First-principles data

compound; symmetry; functional; result
tetragonal Zr2NbSn; P4/mmm; r²SCAN; "nearest neighbours (Zr–Nb) 3.00 Å; nearest neighbours (Zr–Sn) 3.06 Å"
lizardite-type Co3Si2O5(OH)4; P31m; r2SCAN+U+rVV10; "nearest neighbours (H–O) 0.96 Å; nearest neighbours (Si–O) 1.59 Å; nearest neighbours (Co–O) 2.03 Å"
Hf2ZrIr; P4/mmm; r²SCAN; "nearest neighbours (Hf–Ir) 2.82 Å; nearest neighbours (Hf–Zr) 3.12 Å"
monoclinic Ag3Sn4Te8; C2/m; r2SCAN+rVV10; "nearest neighbours (Ag–Te) 2.94 Å; nearest neighbours (Sn–Te) 2.96 Å"
monoclinic Li2ZnSnTe4; Pc; r2SCAN+rVV10; "nearest neighbours (Zn–Te) 2.63 Å; nearest neighbours (Li–Te) 2.72 Å; nearest neighbours (Sn–Te) 2.76 Å"
orthorhombic LaMnB4; Pbam; r²SCAN; "nearest neighbours (B–B) 1.72 Å; nearest neighbours (Mn–B) 2.31 Å; nearest neighbours (La–B) 2.75 Å"
C26H28O4; P-1; r2SCAN+rVV10; "nearest neighbours (C–H) 1.08 Å; nearest neighbours (C–C) 1.35 Å; nearest neighbours (C–O) 1.42 Å"
monoclinic Ba5Cu2; C2/c; r²SCAN; nearest neighbours (Ba–Cu) 3.29 Å
monoclinic TiGe2F8; C2/m; r2SCAN+U+rVV10; "nearest neighbours (Ge–F) 1.84 Å; nearest neighbours (Ti–F) 1.87 Å"
Ra6NpO8; Fm-3m; r2SCAN+U; "nearest neighbours (Np–O) 2.29 Å; nearest neighbours (Ra–O) 2.81 Å"
tetragonal CsTl2CuBr5; I4/mcm; r2SCAN+rVV10; "nearest neighbours (Cu–Br) 2.39 Å; nearest neighbours (Tl–Br) 3.20 Å; nearest neighbours (Cs–Br) 3.70 Å"
tetragonal Fe7Ir; I4/mmm; r²SCAN; "nearest neighbours (Fe–Fe) 2.48 Å; nearest neighbours (Fe–Ir) 2.53 Å"
SrPtAuAl5; Imm2; r²SCAN; "nearest neighbours (Pt–Al) 2.39 Å; nearest neighbours (Au–Al) 2.46 Å; nearest neighbours (Sr–Au) 3.29 Å"
tetragonal Rh2PdInB; P4/mmm; r²SCAN; "nearest neighbours (Rh–B) 2.06 Å; nearest neighbours (Pd–B) 2.08 Å; nearest neighbours (Pd–In) 2.91 Å"
tetragonal HfCrIn5; P4/mmm; r²SCAN; "nearest neighbours (Cr–In) 2.78 Å; nearest neighbours (Hf–In) 3.16 Å; nearest neighbours (In–In) 3.16 Å"
triclinic Li6Ti2O7; P-1; r²SCAN; "nearest neighbours (Ti–O) 1.83 Å; nearest neighbours (Li–O) 1.93 Å"